Task: estimate the mBEEF result for chalcopyrite ZnSiN2 (at 15 GPa).
Answer: atomic volume 9.6 Å^3/atom